Simulation summary

With r2SCAN, we obtain for ZrTa$_{2}$C (space group Cmmm) (+1% isotropic strain within the (001) plane) a frequency of the lowest Γ-point optical mode (negative values denote imaginary frequencies) of 111.7 cm-1. Calculations on BiYF6 (space group Fm-3m) with PBEsol yield a frequency of the lowest Γ-point optical mode (negative values denote imaginary frequencies) of 23.21 cm-1, a mean electronic dielectric constant ε$_{∞}$ of 2.254, a directionally averaged long-wavelength refractive index of 1.501 and a birefringence (n$_{e}$ − n$_{o}$) of 0.000. With HSE06, we obtain for TlSbF$_{4}$ (space group C2) (+2% (001) biaxial strain, out-of-plane dimension fixed) a frequency of the lowest Γ-point optical mode (negative values denote imaginary frequencies) of 35.33 cm-1. Calculations on CdHgBe$_{5}$S$_{7}$ (space group R3m) with r2SCAN yield a frequency of the lowest Γ-point optical mode (negative values denote imaginary frequencies) of 25.85 cm-1, a mean electronic dielectric constant ε$_{∞}$ of 5.556 and a directionally averaged long-wavelength refractive index of 2.357. Calculations on Ba$_{2}$Cu$_{2}$ZnO$_{2}$Se$_{2}$ (space group I4/mmm) with PBEsol yield a frequency of the lowest Γ-point optical mode (negative values denote imaginary frequencies) of 28.07 cm-1. Calculations on ScRu$_{2}$P$_{2}$ (space group I4/mmm) with PET-MAD-S 1.6 (machine-learned potential) yield a frequency of the lowest Γ-point optical mode (negative values denote imaginary frequencies) of 148.7 cm-1. With PET-OMat-S (machine-learned potential), we obtain for SrMgZn$_{2}$Si$_{2}$ (space group P-3m1) a frequency of the lowest Γ-point optical mode (negative values denote imaginary frequencies) of 67.49 cm-1. With PBEsol, we obtain for BaCa$_{2}$LaCu (space group P4/mmm) a frequency of the lowest Γ-point optical mode (negative values denote imaginary frequencies) of 27.62 cm-1. Calculations on Fe2CoPd2Ni (space group P4mm) with PBEsol yield a frequency of the lowest Γ-point optical mode (negative values denote imaginary frequencies) of 86.84 cm-1. With HSE06, we obtain for CaCo$_{3}$SnGe (space group P-6m2) (at the lattice parameters of CaRh$_{3}$SnGe) (remark: doubtful) a frequency of the lowest Γ-point optical mode (negative values denote imaginary frequencies) of -318.4 cm-1. With r²SCAN+D3(BJ)-ATM, we obtain for HfO$_{2}$ (space group Pmn2$_{1}$) a frequency of the lowest Γ-point optical mode (negative values denote imaginary frequencies) of 118.4 cm-1, a mean electronic dielectric constant ε$_{∞}$ of 4.690 and a directionally averaged long-wavelength refractive index of 2.166. Experimentally, HfO2 (phase not stated) has an electronic permittivity of 4 (refractive index squared) and a refractive index of 2.122 (at 589 nm). Calculations on AgSO4 (space group P-1) with MACE-MPA-0 (machine-learned potential) yield a frequency of the lowest Γ-point optical mode (negative values denote imaginary frequencies) of 58.73 cm-1. With PBEsol, we obtain for Ti$_{4}$PtLi (space group P4/mmm) (-2.4% isotropic strain within the (110) plane) a frequency of the lowest Γ-point optical mode (negative values denote imaginary frequencies) of 112.5 cm-1. With r2SCAN, we obtain for ScZr$_{2}$MgN (space group P4/mmm) (+2.4% (001) biaxial strain, out-of-plane dimension fixed) a frequency of the lowest Γ-point optical mode (negative values denote imaginary frequencies) of 173.8 cm-1. With PBEsol, we obtain for CsKAg$_{2}$Te$_{2}$ (space group P-3m1) a frequency of the lowest Γ-point optical mode (negative values denote imaginary frequencies) of 35.92 cm-1. With MACE-MPA-0 (machine-learned potential), we obtain for Y3CuS6 (space group P-1) a frequency of the lowest Γ-point optical mode (negative values denote imaginary frequencies) of 51.71 cm-1. With HISS, we obtain for Mg$_{5}$PdZn (space group P4/mmm) a frequency of the lowest Γ-point optical mode (negative values denote imaginary frequencies) of 98.98 cm-1. With PBEsol, we obtain for Sb$_{2}$SO$_{6}$ (space group C2/c) (-1.5% isotropic strain within the (010) plane) a frequency of the lowest Γ-point optical mode (negative values denote imaginary frequencies) of 58.99 cm-1, a mean electronic dielectric constant ε$_{∞}$ of 4.862 and a directionally averaged long-wavelength refractive index of 2.205. With PBEsol, we obtain for SrMgS$_{2}$O$_{8}$ (space group P-3m1) a frequency of the lowest Γ-point optical mode (negative values denote imaginary frequencies) of -59.42 cm-1, a mean electronic dielectric constant ε$_{∞}$ of 2.566, a directionally averaged long-wavelength refractive index of 1.602 and a birefringence (n$_{e}$ − n$_{o}$) of -0.032. Calculations on KSbTe$_{2}$ (space group R-3m) with PET-OMat-S (machine-learned potential) yield a frequency of the lowest Γ-point optical mode (negative values denote imaginary frequencies) of 65.95 cm-1, an average lattice thermal conductivity at 300 K of 1.060 W m⁻¹ K⁻¹, a phonon thermal conductivity perpendicular to the c-axis at 300 K of 1.199 W m⁻¹ K⁻¹, a lattice contribution to the c-axis thermal conductivity at 300 K of 0.784 W m⁻¹ K⁻¹ and an orientation-averaged phonon thermal conductivity at 300 K for isotopically pure material of 1.064 W m⁻¹ K⁻¹. With PBEsol, we obtain for AlB4P3As2 (space group R3m) (at 6 GPa) a frequency of the lowest Γ-point optical mode (negative values denote imaginary frequencies) of 76.91 cm-1. With r2SCAN, we obtain for PbSc$_{2}$GeO$_{6}$ (space group R3) a frequency of the lowest Γ-point optical mode (negative values denote imaginary frequencies) of 76.73 cm-1. Calculations on Sr$_{3}$SnO$_{4}$ (space group Amm2) with HSE06 yield a frequency of the lowest Γ-point optical mode (negative values denote imaginary frequencies) of -245.0 cm-1. Calculations on Ta$_{2}$PdSb$_{3}$ (space group P-4m2) (at the lattice parameters of Zr$_{2}$PdSb$_{3}$) with HSE06 yield a frequency of the lowest Γ-point optical mode (negative values denote imaginary frequencies) of 67.19 cm-1.